trigonal In2SeS [P3m1], P3m1 order with 33% unlike pairs; PBEsol0 (remark: doubtful: it includes the strain energy of another functional's geometry); relative energy vs. the P-6m2 ordering with 33% heteroatomic pairs: -0.049 meV atom⁻¹